Calculated properties

With HSE06, we obtain for V_O with 2 added H near the a-La2O3/a-SiO2 interface (6.0 Å into the amorphous SiO2 from interface 1) (remark: one site in one model; not checked against measurements) an Eb (positive = bound) vs. 2 isolated interstitial H atoms 3.5 Å into a-SiO2, EF at midgap of a-La2O3 of 0.33 eV and a binding energy, positive = bound, referenced to 2 separate H interstitial atoms 3.5 Å into the amorphous SiO2, at EF = EC(a-La2O3) of 0.19 eV.